Simulation summary

When the elementary step IrF2* → IrF* + F* at the Al/Ir-terminated (110) surface of IrAl is calculated with rev-vdW-DF2 (remark: the surface itself rearranges), the d(Ir–F) at the transition state for the bond being cleaved is 2.31 Å, the magnitude of the imaginary frequency at the transition state in the rigid-slab approximation is 156 cm⁻¹, the net atomic Bader charges summed over the adsorbate in the transition state is -1.57 e and the zero-point energy correction to the forward activation energy is -0.03 eV.
When the surface reaction IrF_ad → Ir_ad + F_ad on O/Ir(111) (O precoverage 7.8 atoms nm⁻²) (slab area 1.03 × 10⁻¹⁴ cm² per cell) is calculated with rev-vdW-DF2 (remark: the barrier may be too high, as the path starts above the reactants' lowest state), the d(Ir–F) at the transition state for the bond being cleaved is 2.92 Å, the magnitude of the imaginary frequency at the transition state in the rigid-slab approximation is 11 cm⁻¹, the net atomic Bader charges summed over the adsorbate in the transition state is 0.34 e and the zero-point energy correction to the forward activation energy is -0.02 eV.
We ran rev-vdW-DF2 on IrF* → Ir* + F* on the Si-terminated IrSi(011) surface (b < a < c setting) (remark: the saddle has no imaginary mode on a rigid slab; an earlier saddle may be higher) and found that its d(Ir–F) at the transition state for the bond being cleaved is 2.67 Å, its net atomic Bader charges summed over the adsorbate in the transition state is -1.49 e and its zero-point energy correction to the forward activation energy is 0.00 eV.